Computed values

formula & symmetry & theory & result \\
\hline
ordered BaGa$_{0.25}$Al$_{0.75}$ & Pmm2 & r2SCAN & NN Ga–Al separation 2.62 angstrom; nearest-neighbour spacing d(Al–Al) 2.65 angstrom; NN Ba–Al separation 3.52 angstrom; NN Ba–Ga separation 3.54 angstrom \\
In$_{2}$CuLa$_{8}$ & C2/m & r2SCAN & La 5d orbital occupancy per atom 2.3; centroid of the occupied La 5d PDOS (E$_{F}$ = 0) -1.24 eV; La 4f orbital occupancy per atom 0.1; centroid of the occupied La 4f PDOS (E$_{F}$ = 0) -0.85 eV; Cu 3d orbital occupancy per atom 9.6; centroid of the occupied Cu 3d PDOS (E$_{F}$ = 0) -3.28 eV \\
Cu$_{3}$PtY$_{3}$ & Imm2 & r2SCAN & nearest-neighbour spacing d(Cu–Cu) 2.48 angstrom; NN Pt–Cu separation 2.48 angstrom; NN Y–Cu separation 2.81 angstrom; NN Y–Pt separation 2.85 angstrom \\
FeMnVTi & P4mm & r2SCAN & reflectance (λ = 450 nm) 49 %; reflectance (λ = 550 nm) 50 %; reflectance (λ = 633 nm) 50 %; reflectance (λ = 650 nm) 51 % \\
Zn$_{11}$CoSc & C2/m & r2SCAN & magnetic moment 0.00 μ_B/atom \\
InSr$_{4}$Ba & P4/mmm & r2SCAN & compression modulus 14 GPa \\
InTa$_{3}$ & P4/mmm & r2SCAN & orbital-resolved DOS at E$_{F}$ for Ta 5d (eV⁻¹ per Ta atom) 0.55; orbital-resolved DOS at E$_{F}$ for In 5s (eV⁻¹ per In atom) 0.015; orbital-resolved DOS at E$_{F}$ for In 5p (eV⁻¹ per In atom) 0.13 \\
SnPd$_{8}$Te$_{2}$ & C2/m & HSE06 & calculated energy band gap 0.00 eV \\
Ca$_{4}$SbAsBr$_{2}$ & P2/m & r2SCAN+rVV10 & calculated minimum vertical gap between the valence and conduction bands 1.28 eV; calculated E$_{g}$ (with SOC) 1.21 eV \\
Na$_{2}$BiCO$_{7}$P & P2$_{1}$/m & r2SCAN & NN C–O separation 1.24 angstrom; NN P–O separation 1.52 angstrom; NN Bi–O separation 2.26 angstrom; NN Na–O separation 2.30 angstrom \\
Hf6Sn2As & P-62m & r2SCAN & density of states at the Fermi level 0.30 per eV per atom \\
KMnCrCl6 & P-31c & r2SCAN+U+rVV10 & average K Bader charge 0.88 e; average Mn Bader charge 1.46 e; average Cr Bader charge 1.68 e; average Cl Bader charge -0.67 e \\